Computed values

Calculations on the reaction GeH2(g) + Cl* → GeH2Cl* (insertion in a surface bond) at a surface Si atom on Cl-covered Si(110) (1.25 nm² cell) with transition-state theory on ωB97M-V//r2SCAN+rVV10 (remark: not checked against measurements; includes the strain of a crowded layer) yield a log10 of the rate constant of crossing the barrier in s⁻¹ (from the adsorbed state, 800 °C) of 7.3 and a log10 of the rate constant of crossing the barrier in s⁻¹ (from the adsorbed state, 1000 °C) of 7.8.
Calculations on the etch step (*Si)GeH3 + *Si-H → *Si + *Si + GeH4(g) (GeH4 leaving, with a neighbour's H; once the site has reacted with 2 H2) on Si$_{0.5}$Ge$_{0.5}$(100)(2×1) with two H per dimer (one on each atom) (at the Ge that starts bonded to H at 1.53, H at 1.53, H at 1.54 and Si at 2.39 Å, whose 2.39 Å bond breaks, 1.22 nm² cell) with transition-state theory on HSE06-D3(BJ)//r2SCAN+rVV10 (remark: r2SCAN+rVV10 missed its lab check on barriers; one random arrangement of the alloy) yield a log10 of the rate constant of crossing the barrier in s⁻¹ (25 °C) of -20.6, a log10 of the rate constant of crossing the barrier in s⁻¹ (250 °C) of -5.8 and a log10 of the rate constant of crossing the barrier in s⁻¹ (600 °C) of 2.2.